Calculated properties

Compound  Symmetry  System  Method  E_vac − E_VBM [eV]
CaMgS2  Cmcm  (001) facet, 10.9-Å-thick slab  GGA-PBEsol  5.17
CrIn2O8Te  Cmmm  (010) facet, 6.9-Å-thick slab  MS0  7.22